Calculated properties

scandium gallium aluminum nitride (ScGaAl₂N₄) in P-42m, #111 was studied in WC, where its electron effective mass equals 0.31 m₀.